{"compound": "underdense amorphous InGaZnO₄ of density 4.75 g/cm³", "system": "Ga atom (bonded to 4 O; 3.69 Å from the defect) at an O vacancy (charge +2; the missing O was bonded to 1 Ga and 2 Zn; nearest metals Ga at 2.5 Å, Zn at 2.8 Å, Zn at 2.9 Å, In at 3.0 Å and Ga at 3.7 Å)", "method": "r2SCAN", "remark": "such values missed their lab check; a learned potential made the glass", "⁷¹Ga NMR quadrupolar coupling parameter C_Q [MHz]": -19.3, "asymmetry ηQ of the quadrupole coupling tensor": 0.86}